First-principles data

According to LDA, rhombohedral nickel carbide has an average DOS within approximately ±0.2 eV of the Fermi level of 0.648 states/eV per atom.